DFT results

| Compound | Space group | Theory | Remark | Result |
|---|---|---|---|---|
| K8Na7MoC16 | Pm, monoclinic | r²SCAN | the magnetic order is undecided | maximum atomic magnetic moment μ_max 0.19 μ_B; J_s 0.02 T |
| Zr3SnB5 | P-3m1 | r²SCAN | - | mean atomic volume 12.4 Å³/atom |
| Zn3(BO3)2 | Pnnm, orthorhombic | r2SCAN+rVV10 | - | electron DOS mass 0.39 m_0; m*_DOS,h 1.92 m_0; minimum energy separation to the next conduction band for states near the CBM 1.47 eV; electron effective mass in the lightest direction 0.35 m_0; effective electron mass m_n* in the direction of largest mass 0.44 m_0; absolute CBM offset between spin channels 0.00 eV |
| HfF3 | Pnma, orthorhombic | r²SCAN | - | net magnetization 0.00 μB/atom |
| Ge2Ta2O7 | Cmc21, orthorhombic | r2SCAN+rVV10 | - | mass per unit volume 7.20 g/cc; energy relative to competing phases 168 meV/atom; E_coh 6.41 eV per atom |
| KGdH4 | Pnma, orthorhombic | r²SCAN | - | mean atomic volume 13.7 Å³/atom |
| KNaBi2Ti2O8 | P21, monoclinic | r2SCAN+rVV10, without spin-orbit coupling, averaged at 300 K, over all directions | - | average effective mass of holes 3.73 m_0 |
| MgAl2Te4 | I-42m, tetragonal | HSE06 | - | computed electronic band gap 2.27 eV |